Calculated properties

Q: What does DFT-PBE give for the CdCaAsCl (11-20) surface (P-6m2) (thickness t = 7.0 Å)?
A: The electron affinity χ is 2.8 eV.